Within r2SCAN+D3(BJ), BaZnSi (P-6m2) is found to have a density of states within about 0.2 eV of the Fermi energy of 0.429 states/eV per atom and an average band velocity magnitude at E_F of 1.981 10⁵ m/s. Within GGA-PBEsol, tetragonal Lu4CS3 (I4/mmm, #139) (on the lattice of Sc4CS3) is found to have a density of states within about 0.2 eV of the Fermi energy of 0.245 states/eV per atom. tetragonal InY2Ag (P4/mmm, #123) was studied in DFT-LDA, where its density of states within about 0.2 eV of the Fermi energy equals 0.782 states/eV per atom and its average band velocity magnitude at E_F equals 3.219 10⁵ m/s. monoclinic Ta2Mn (P21/m, #11) was studied in DFT-LDA, where its density of states within about 0.2 eV of the Fermi energy equals 0.901 states/eV per atom. Within r2SCAN meta-GGA, SnSi2 (I41/amd) (on the lattice of GeSi2) is found to have a density of states within about 0.2 eV of the Fermi energy of 0.024 states/eV per atom. orthorhombic Li2Ga (Cmcm, #63) (+2% uniaxial strain along [010]) was studied in GGA-PBEsol, where its density of states within about 0.2 eV of the Fermi energy equals 0.243 states/eV per atom, its E(ε) − E(0) equals 0.887 meV/atom and its uniaxial stress (tension positive) equals 0.775 GPa. tetragonal Ag5Y (P4/mmm, #123) was studied in optB88-vdW, where its density of states within about 0.2 eV of the Fermi energy equals 0.392 states/eV per atom. tetragonal GaP (I4/m, #87) (at 1 GPa) was studied in GGA-PBEsol, where its density of states within about 0.2 eV of the Fermi energy equals 0.341 states/eV per atom. Within GGA-PBEsol, tetragonal TaCu6Al (P4/mmm, #123) (on the lattice of TaPd6Al) is found to have a density of states within about 0.2 eV of the Fermi energy of 0.667 states/eV per atom. tetragonal La4Pd2Zn2BC (I4/mmm, #139) was studied in PBEsol+SOC, where its density of states within about 0.2 eV of the Fermi energy equals 0.663 states/eV per atom. MnAu2 (I4/mmm) was studied in GGA-PBEsol, where its density of states within about 0.2 eV of the Fermi energy equals 0.312 states/eV per atom, its average band velocity magnitude at E_F equals 8.062 10⁵ m/s, its spin polarization near the Fermi level equals -0.68 % and its max. atomic spin moment m_s equals 3.867 μB. In the lab, it shows an ordered moment of 3.04 μB (tetragonal, for Mn, 290 K). cubic La6LuScO2 (Fm-3m, #225) was studied in rev-vdW-DF2, where its density of states within about 0.2 eV of the Fermi energy equals 0.886 states/eV per atom.